r2SCAN meta-GGA run on Os (P6_3/mmc, #194), suspended (0001)-oriented film, 3.02 nm in thickness,, at 300 K, for charge transport in the [1-100] direction in a slab of 14 atomic planes (remark: not checked against measurements) finished: width-normalized ballistic conductance = 47.1 G₀/nm, ballistic conductance per unit cross-sectional area = 1.21 ×10¹⁵ S/m², ballistic conductance per area normalized to the bulk value = 1.07, conductivity normalised by its bulk value at the same constant τ = 0.986
B2GP-PLYP-D3(BJ)//ωB97X-D3(BJ) run on the gas-phase dissociative ionization e⁻ + GaBr3(NHMe2) → GaBr3 + HNMe2⁺ + 2 e⁻ (remark: not checked against measurements) finished: minimum energy thermochemically required for the reaction at 0 K = 9.79 eV
LAK on r2SCAN geometries run on amorphous gallium-zinc oxide (1:1 Ga:Zn), O atom (bonded to 2 Ga and 1 Zn; 3.36 Å from the defect) at interstitial H (charge -1; as H on metal; nearest metals Zn at 1.6 Å, Ga at 2.6 Å, Zn at 2.6 Å, Zn at 3.0 Å and Ga at 3.1 Å) (remark: such values missed their lab check; a learned potential made the glass; usually not the lowest form at this charge) finished: ¹⁷O quadrupole coupling constant (C_Q) = 5.79 MHz
ωB97M-V//ωB97X-D3(BJ) run on gas-phase dissociative ionization e⁻ + TaEtCl4 → TaCl4⁺ + C2H5 + 2 e⁻ (remark: not checked against measurements) finished: minimum energy thermochemically required for the reaction at 0 K = 9.41 eV